First-principles data

Task: estimate the rev-vdW-DF2 result for the Sn_Al defect in Al3Hf2W in R-3m (on 1 of 12 sublattice sites).
Answer: density of states within about 0.4 eV of the Fermi level 0.626 states/eV per atom

Task: estimate the hybrid DFT (HSE06) result for C2SiTi (11-20) in R3m (thickness t = 7.9 Å) (remark: doubtful: the cells may differ in a second way, such as a distortion that only some of them made, so their differences needn't come from the stated change).
Answer: calculated smallest direct gap 0.732 eV

Task: estimate the DFT (PBEsol) result for ordered In0.8Ga0.2Te in Immm.
Answer: volume 28.3 Å³ per atom

Task: estimate the DFT (PBEsol) result for the (110) surface of Y3RhPd2InSn2 in Amm2 (5.3 Å film).
Answer: work function 3.60 eV